Simulation summary

The reaction O-H* + Ru(EtCp)2 → O-Ru(EtCp)* + EtCpH (Ru(EtCp)2 = bis(ethylcyclopentadienyl)ruthenium) at a full inhibitor layer of aniline (bound by aniline + OH* → C6H6N* + H2O; 2.7 per nm²) on amorphous TiO₂ surface bearing 4.1 OH groups per nm² (1.46 nm² cell) was studied in r2SCAN+rVV10 (remark: one patch of a glass that a learned potential made), where its q_Bader of the reacting H atom at the transition state equals 0.44 e, its q_Bader of the reacting Ru atom at the transition state equals 0.78 e and its q_Bader of the reacting C atom at the transition state equals -0.21 e. Within r2SCAN+rVV10, the reaction CH3O3S* + H* → MeSO3H at a full inhibitor layer of methanesulfonic acid (bound by MeSO3H + OH* → CH3SO3* + H2O; 4.2 per nm²) on amorphous HfO₂ surface bearing 6.7 OH groups per nm² (1.19 nm² cell) (remark: one patch of a glass that a learned potential made) is found to have a q_Bader of the reacting H atom at the transition state of 0.64 e. The reaction O-H* + MoO2Cl2 → O-MoO2Cl* + HCl at a full inhibitor layer of 1,2-ethanedithiol (bound by ethanedithiol + OH* → C2H5S2* + H2O; 2.7 per nm²), less one molecule per cell, on amorphous Al₂O₃ surface bearing 7.2 OH groups per nm² (1.11 nm² cell) was studied in r2SCAN+rVV10 (remark: one patch of a glass that a learned potential made; the slab has a lower form), where its q_Bader of the reacting H atom at the transition state equals 0.61 e, its q_Bader of the reacting Mo atom at the transition state equals 2.58 e and its q_Bader of the reacting Cl atom at the transition state equals -0.67 e. The reaction O-H* + Hf(MeCp)2Me(OMe) → O-Hf(MeCp)2Me* + MeOH (Hf(MeCp)2Me(OMe) = methoxo(methyl)bis(methylcyclopentadienyl)hafnium) at a full inhibitor layer of (dimethylamino)trimethylsilane (bound by SiMe3(NMe2) + H* → SiC3H9* + C2H7N; 2.8 per nm²), less one molecule per cell, on amorphous SiO₂ surface bearing 4.1 OH groups per nm² (1.45 nm² cell) was studied in r2SCAN+rVV10 (remark: an unconfirmed saddle; one patch of a glass that a learned potential made; the slab has a lower form), where its q_Bader of the reacting H atom at the transition state equals 0.66 e and its q_Bader of the reacting Hf atom at the transition state equals 2.27 e. Within r2SCAN+rVV10, the reaction O-H* + Hf(OtBu)4 → O-Hf(OtBu)3* + tBuOH (Hf(OtBu)4 = tetrakis(tert-butoxo)hafnium) on Cu2O(100) with 5.6 bridging OH per nm² (a model of copper's native oxide) (1.43 nm² cell) (remark: crowded by its periodic images) is found to have a q_Bader of the reacting H atom at the transition state of 0.62 e and a q_Bader of the reacting Hf atom at the transition state of 2.68 e. Within r2SCAN+rVV10, the reaction N-H* + HfCl4 → N-HfCl3* + HCl at a full inhibitor layer of hexafluoroacetylacetone (enol) (bound by Hhfac + NH2* → C5HO2F6* + NH3; 1.7 per nm²), less one molecule per cell, on a-Si₃N₄ surface bearing 4.3 NH₂ groups and 4.3 NH groups per nm² (1.16 nm² cell) (remark: an unconfirmed saddle; one patch of a glass that a learned potential made; the slab has a lower form) is found to have a q_Bader of the reacting H atom at the transition state of 0.33 e, a q_Bader of the reacting Hf atom at the transition state of 2.49 e and a q_Bader of the reacting Cl atom at the transition state of -0.32 e. Within r2SCAN+rVV10, the reaction N-H* + InMe3 → N-InMe2* + CH4 (first ligand exchange) on TiN(111), with a full layer of NH in the places of the next N (0.93 nm² cell) is found to have a Bader charge of reacting H (TS) of 0.38 e, a Bader charge of reacting In (TS) of 1.43 e and a Bader charge of reacting C (TS) of -0.38 e. Within r2SCAN+rVV10, the reaction N-H* + HfCl4 → N-HfCl3* + HCl on NH₂/NH₃-terminated AlN(0001), with NH₂ on 3/4 and NH₃ on 1/4 of the topmost Al atoms (1.00 nm² cell) (remark: the polar slab has an unscreened field) is found to have a q_Bader of the reacting H atom at the transition state of 0.39 e, a q_Bader of the reacting Hf atom at the transition state of 2.55 e and a q_Bader of the reacting Cl atom at the transition state of -0.52 e. The reaction C3H8(g) → CH(CH3)2* + H* (dissociative adsorption) at two neighbouring top atoms (bare C and bare C) on otherwise H-covered (0001̄) surface of 4H-SiC (0.98 nm² cell) was studied in r2SCAN+rVV10, where its Bader charge of reacting H (TS) equals 0.15 e.